Computed values

| Crystal | Symmetry | Method | Shear modulus [GPa] | Young's modulus [GPa] |
|---|---|---|---|---|
| TiAlBO5 | #2 | r2SCAN+U | 105 | 262 |
| Ni2Cu7Te12 | #162 | r2SCAN+rVV10 | 9 | 26 |
| HfLaSi4C2N5 | #36 | r²SCAN | 138 | 340 |
| NbVO5 | P4 | r2SCAN+rVV10 | 53 | 117 |
| Ru3Ba2O9 | #197 | r²SCAN | 53 | 135 |
| Pd6PH2 | Pmma | r²SCAN | 47 | 129 |
| Ti3C2N | #71 | r²SCAN | 214 | 511 |
| V5O4S | P63/mmc | r²SCAN | 99 | 249 |